First-principles data

crystal & space group & case & theory & remark & result \\
\hline
MnFe2Co3 & Cmmm, no. 65 & (010) surface, thickness t = 6.0 Å & SOGGA & doubtful: it includes the strain energy of another functional's geometry & specific surface energy 2.78 J m⁻² \\
Ca2PtAu & Amm2, no. 38 & (010) surface, thickness t = 3.9 Å & MS-PBEl & doubtful & N(E) within ~0.2 eV of EF 0.617 states/eV per atom \\
RbVOBr4 & C2 & neutral Br interstitial, 28-atom cell & HSE06+D3(BJ) & - & theoretical E_LUMO − E_HOMO 1.473 eV; net spin magnetic moment per cell 1 μ_B \\
SnGe2Si2 & C2/m, no. 12 & (100) surface, 10.1 Å film with H-terminated surfaces & hybrid DFT (HSE06) & - & theoretical bandgap 1.44 eV \\
MgIn2GeN4 & I-42m, no. 121 & substitutional Cu on the Mg site, 1 of 5 replaced & TASK & - & net spin magnetic moment per cell 1 μ_B; maximum site-projected spin moment 0.512 μ_B \\
Mg3Zn2Sn & P4/mmm, no. 123 & (110) surface, thickness t = 9.4 Å & DFT (PBEsol) & - & theoretical bandgap 0.00 eV \\
Ta2MoN3 & Pmc21 & - & DFT (PBEsol) & - & lowest optical phonon frequency at Γ (imaginary shown as negative) 91.49 cm⁻¹ \\
Cd4HgS2Se3 & Cm, no. 8 & neutral missing Se atom (next to 4 Cd), 30 atoms/cell & hybrid DFT (HSE06) & - & theoretical widest band gap in the vicinity of the Fermi level 1.153 eV; theoretical E_LUMO − E_HOMO 1.153 eV \\